Simulation summary

Within HSE, a P vacancy in zinc-blende gallium monophosphide (F-43m) (M_tot = 1 μ_B at q = -2, M_tot = 0 μ_B at q = -3) (remark: one charge is never the lowest (negative U); the same atoms are lower as another defect; such energies were too low in their lab check) is found to have a Franck-Condon photoionization energy for electron release from charge -3 of 0.66 eV and a vertical transition energy for radiative hole capture, initial charge state -3 of 1.60 eV.

O trapped at a vacancy of W in WN (Pm-3m) (O next to 3 W, host N displaced off the lattice sites, including the vacancy's formation, O taken from O2 gas, removed W referred to the pure element) was studied in RPBE on rescaled r²SCAN geometries (remark: not checked against measurements), where its solution energy without ZPE correction equals -0.02 eV and its ZPE-corrected solution energy (ZPE from r2SCAN) equals 0.02 eV.

Ge:Be (Fd-3m, 3.12 at.% substitutional, N_Be = 1.4×10²¹ cm⁻³) (periodic dopants in charge state q = 0, undoped lattice parameters from r2SCAN, w/o SOC, CB edge taken as E_c(L)) was studied in r²SCAN (remark: not checked against measurements), where its Fermi level depth below the valence band maximum (undoped host, rigid-band approximation, same hole concentration) equals 0.729 eV and its density of states at the Fermi energy for a rigid-band model of the pristine host with equal hole density equals 6.9e+21 per eV per cm³.

An ordered monolayer of the aminosilane C11H19NSi (O-H* + R-SiMe2(NMe2) → O-SiMe2R* + HNMe2, R = benzyl) on α-quartz SiO2(0001) surface with a geminal silanol density of 9.7 nm⁻² (coverage 1.95 molecules nm⁻², 2 per surface cell) was studied in rev-vdW-DF2, where its average number of bonds anchoring the adsorbate to the surface equals 1 per molecule and its mean bond length between adsorbate Si and surface O equals 1.71 angstrom.

Within LAK ΔSCF on r²SCAN geometries, a Ga atom (neighbours O at 1.83, 1.83, 1.85 and 1.88 Å; nearest metal Ga at 2.88 Å; 1.93 Å from the defect) at an O vacancy (charge +2; the missing O was bonded to 2 Ga and 1 Zn; nearest metals Ga at 1.9 Å, Ga at 2.2 Å, Zn at 2.5 Å, Ga at 3.4 Å and Ga at 3.5 Å) in amorphous oxide of Ga and Zn in the atomic ratio 2:1 (remark: not checked against measurements; a learned potential made the glass; without the cell's charged background, about 0.2 eV higher per unit of positive charge) is found to have a XPS chemical shift ΔE_b of the Ga 2p level relative to its mean in the defect-free film of 0.62 eV.

the reaction IrF6* + Si* → IrF5* + SiF* on Ir(211) precovered with 3.7 Si per nm² (supercell area of 1.09 nm²) was studied in optB88-vdW//rev-vdW-DF2 (remark: the same calculation in rev-vdW-DF2 missed its lab check on clean surfaces' barriers; only an estimate, as no saddle converged; the clean surface's value is doubtful; it binds differently on the clean surface), where its TS energy shift, covered minus clean surface, gas-referenced equals 0.12 eV.

Within r²SCAN on HSE06 geometries, Au at a substitutional site adjacent to the Fe interstitial in elemental silicon-I (charge -1, spin 2, about Cs symmetry, nucleus: Fe with 9 Si at 2.41 to 2.88 Å and 1 Au at 2.53 Å, part of the defect and with the most spin) (remark: the ground state is unsure) is found to have an integrated spin magnetization in the atom's Voronoi volume of 2.691 electrons.

Within harmonic transition-state theory on RPBE//rev-vdW-DF2, the reaction Si(CH3)2(CHCH2)* → Si(CH3)2* + CH2CH* on Al/Cu-terminated θ-CuAl2(101) is found to have a log10 of the forward rate constant in s⁻¹ at 200 °C of 9.6, a log10 of the forward rate constant in s⁻¹ at 300 °C of 10.4, a log10 of the forward rate constant in s⁻¹ at 400 °C of 10.9 and a base-10 logarithm of the per-site reverse rate constant in s⁻¹ at 300 °C and unit coverages of 9.2.